Simulation summary

- bare Si0.5Ge0.5(100), with buckled dimers (p(2×2)), W atom (in F5W; bonded to 5 F, and to 2 Ge of the surface) of reacted WF6 (split into F5W (on Ge and Si) and F (on Si)), coverage 0.82 per nm²: PBEsol ΔSCF on r2SCAN+rVV10 geometries (remark: not checked against measurements; one random arrangement of the alloy; other products may be lower; less sure, as electrons probably drifted into a level that the hole pulls down; less sure for a transition metal in a compound) core-level W 4f7/2 binding-energy shift (relative to W bonded to 6 F in gaseous WF6) -5.89 eV
- bare Ge(100), with buckled dimers (p(2×2)), W atom (in F4W; bonded to 4 F, and to 3 Ge of the surface) of the adsorbed product of the step WF5* → WF4* + F* (earlier: WF6 dissociates at its bond to F), coverage 0.78 per nm²: r2SCAN ΔSCF on r2SCAN+rVV10 geometries (remark: not checked against measurements; the product may have lower forms; less sure, as electrons probably drifted into a level that the hole pulls down; less sure for a transition metal in a compound) core-level W 4f7/2 binding-energy shift (relative to W bonded to 6 F in gaseous WF6) -6.86 eV, final-state (screening) part of the W 4f7/2 shift (relative to W bonded to 6 F in gaseous WF6) -3.71 eV
- AlN(0001), with three F for every four top Al atoms, W atom (bonded to 6 F, and to F of the surface) of intact adsorbed WF6, coverage 1.00 per nm²: r2SCAN ΔSCF on r2SCAN+rVV10 geometries (remark: not checked against measurements; the slab has an unscreened polarization field; a bond of the surface opens; less sure, as electrons probably drifted into a level that the hole pulls down; less sure for a transition metal in a compound) core-level W 4f7/2 binding-energy shift (relative to W bonded to 6 F in gaseous WF6) -0.96 eV, final-state (screening) part of the W 4f7/2 shift (relative to W bonded to 6 F in gaseous WF6) -2.36 eV
- α-cristobalite SiO2(101) surface with 4.9 single silanol groups per nm², W atom (in C10H24N3O3W; bonded to 3 N, and to O of the surface) of the adsorbed product of the step O-W(NtBu)2(NMe2)* + O3 → O-W(NtBu)2(NMeCH2-OOOH)* (earlier: W(NtBu)2(NMe2)2 binds at O-H and loses NMe2 as HNMe2), adsorbed at a surface density of 0.61 × 10¹⁴ per cm²: HSE06 ΔSCF on r2SCAN+rVV10 geometries (remark: not checked against measurements; the product may have lower forms; less sure for a transition metal in a compound) core-level W 4f7/2 binding-energy shift (relative to W bonded to 4 N in gaseous W(NtBu)2(NMe2)2) 1.20 eV